Crystal; Symmetry; Method; Mean atomic volume [Å³/atom]
Fe4InAuSe8; No. 216; MACE-MPA-0 (machine-learned potential); 20.7